{"compound": "InAl3N2P2", "space_group": "No. 156", "system": "Ga substituting for Al (Ga_Al) (site 2 of 3), substituted fraction x = 1/12", "method": "TM", "substitutional energy [eV]": 1.0}
{"compound": "Y2SnN", "space_group": "No. 194", "system": "C substituting for N (C_N), substituted fraction x = 1/8", "method": "MS0", "remark": "doubtful: it includes the strain energy of another functional's geometry", "substitutional energy [eV]": 2.3}
{"compound": "AuAg2S2", "space_group": "I4/mmm", "system": "N substituting for S, 1 in 10", "method": "LDA", "remark": "doubtful: it includes the strain energy of another functional's geometry", "substitutional energy [eV]": 2.3}
{"compound": "ErPd2Si2", "space_group": "No. 139", "system": "Ca substituting for Er (Ca_Er), substituted fraction x = 1/5", "method": "PBEsol", "substitutional energy [eV]": 0.4}
{"compound": "NaLa2RuO6", "space_group": "P21/c", "system": "Re substituting for Ru, 1 in 4", "method": "optB88-vdW", "remark": "not the ground state; doubtful: it includes the strain energy of another functional's geometry", "substitutional energy [eV]": -2.5}
{"compound": "TaWV2S8", "space_group": "No. 187", "system": "P substituting for S (P_S) (site 4 of 4), substituted fraction x = 1/24", "method": "LDA", "remark": "doubtful: it includes the strain energy of another functional's geometry", "substitutional energy [eV]": 2.1}
{"compound": "Pb7HgTe8", "space_group": "No. 47", "system": "Sb substituting for Te (Sb_Te) (site 1 of 5), substituted fraction x = 1/16", "method": "HSE06", "remark": "doubtful: it includes the strain energy of another functional's geometry", "substitutional energy [eV]": 1.5}
{"compound": "TaIrSi", "space_group": "Pnma", "system": "Mn substituting for Ta, 1 in 8", "method": "TM", "remark": "doubtful: it includes the strain energy of another functional's geometry", "substitutional energy [eV]": 1.5}
{"compound": "HfPdCuIn", "space_group": "F-43m", "system": "Ni substituting for Pd, 1 in 8", "method": "HSE06", "substitutional energy [eV]": 0.8}
{"compound": "Co2Al5", "space_group": "No. 194", "system": "Sn substituting for Co (Sn_Co) (12-fold site), substituted fraction x = 1/8", "method": "HSE06", "remark": "doubtful: it includes the strain energy of another functional's geometry", "substitutional energy [eV]": 3.9}
{"compound": "LiBC4N4", "space_group": "No. 215", "system": "Si substituting for B (Si_B), substituted fraction x = 1/4", "method": "r2SCAN", "substitutional energy [eV]": 3.3}
{"compound": "Ti2CoZn", "space_group": "P4/mmm", "system": "Ni substituting for Zn, 1 in 8", "method": "r2SCAN", "remark": "doubtful: the cells may be in different spin or electronic states, so their differences needn't come from the stated change", "substitutional energy [eV]": -2.5}
{"compound": "Nb3S4", "space_group": "No. 176", "system": "Li substituting for Nb (Li_Nb), substituted fraction x = 1/12", "method": "HSE06", "substitutional energy [eV]": 0.6}
{"compound": "Cu2CrGaO4", "space_group": "C2/m", "system": "Co substituting for Cu, 1 in 8", "method": "r2SCAN+rVV10", "remark": "doubtful: it includes the strain energy of another functional's geometry", "substitutional energy [eV]": 0.5}
{"compound": "rock-salt SnSe", "space_group": "Fm-3m", "system": "I substituting for Se, 1 in 16", "method": "SOGGA", "remark": "doubtful", "substitutional energy [eV]": 0.5}
{"compound": "Ca3Pt6PdB2", "space_group": "No. 12", "system": "Au substituting for Pt (Au_Pt), substituted fraction x = 1/18", "method": "MS-B86bl", "remark": "doubtful: it includes the strain energy of another functional's geometry", "substitutional energy [eV]": 0.8}
{"compound": "FeSi2", "space_group": "No. 64", "system": "Pb substituting for Fe (Pb_Fe) (site 1 of 2), substituted fraction x = 1/8", "method": "r2SCAN", "substitutional energy [eV]": 7.0}
{"compound": "Ca4Al3Si", "space_group": "Pmm2", "system": "Zn substituting for Si, 1 in 4", "method": "r2SCAN", "substitutional energy [eV]": 0.8}
{"compound": "TaRu6Al5", "space_group": "No. 12", "system": "Ni substituting for Ru (Ni_Ru) (next to 7 Al, 6 Ru and 1 Ta), substituted fraction x = 1/18", "method": "r2SCAN", "substitutional energy [eV]": -0.1}
{"compound": "TaW3Se6Te2", "space_group": "No. 187", "system": "Fe substituting for W (Fe_W) (next to 3 Se and 3 Te), substituted fraction x = 1/9", "method": "PET-OMat-S (machine-learned potential)", "remark": "doubtful: it includes the strain energy of another functional's geometry", "substitutional energy [eV]": 1.1}
{"compound": "bcc V", "system": "substitutional Lu (Lu_V), substituted fraction x = 1/32", "method": "rMS-RPBEl", "remark": "doubtful: it includes the strain energy of another functional's geometry", "substitutional energy [eV]": 2.1}
{"compound": "Cu2CdGeSe4", "space_group": "No. 7", "system": "Al substituting for Cd (Al_Cd), substituted fraction x = 1/4", "method": "HSE06", "substitutional energy [eV]": 0.5}
{"compound": "rutile GeO2", "system": "Mo substituting for Ge (Mo_Ge), substituted fraction x = 1/8", "method": "mBEEF", "remark": "doubtful: it includes the strain energy of another functional's geometry", "substitutional energy [eV]": 0.1}
{"compound": "RbAcIn2Br6", "space_group": "No. 146", "system": "Zn substituting for In (Zn_In) (site 1 of 2), substituted fraction x = 1/6", "method": "PET-OMat-S (machine-learned potential)", "substitutional energy [eV]": 1.5}